First-principles data

Within r2SCAN, SrCuAlN in P4/nmm is found to have a formation energy per atom of -0.6 eV per atom.
IrCo₄ in I4/m, #87 was studied in SevenNet-l3i5 (machine-learned potential), where its formation energy per atom equals 0.0 eV per atom.
Ti₂HfTaC₂N₂ in Cm, #8 (periodic 1/1 multilayer) was studied in PBEsol, where its formation energy per atom equals -1.3 eV per atom.
Mg₂ZnCdSSe₃ in Cm, #8 (periodic 1/1 multilayer) was studied in PBEsol, where its formation energy per atom equals -0.9 eV per atom.